clean, adatom-reconstructed silicon(111)-2×2 surface, gain peak (mostly the symmetric Si-H stretch of SiH2 bonded to C and Si) in the infrared difference spectrum (after less before, reacting groups only, field normal to the surface, 20 cm-1 line width) of the step SiH3CH3(g) → SiH2CH3* + H* (at an adatom and the nearest rest atom (bare Si and bare Si)), 1.5 nm² cell by r²SCAN+rVV10 (remark: not checked against measurements; the product may have lower forms) → gain in integrated IR intensity per cell, taken as that of one line of matching height 7.4 km/mol
α-cristobalite SiO2(101) with 4.9 single silanols per nm², gain peak (mostly the antisymmetric Si-O stretch of O bonded to two Si) in the infrared difference spectrum (after less before, reacting groups only, field normal to the surface, 20 cm-1 line width) of the step O-SiMe3* + SiH2Cl2 → O-SiH2Cl* + SiMe3Cl (earlier: SiMe3(NMe2) binds at O-H and loses NMe2 as HNMe2), 1.6 nm² cell by r²SCAN+rVV10 (remark: not checked against measurements; the product may have lower forms) → gain in integrated IR intensity per cell, taken as that of one line of matching height 290 km/mol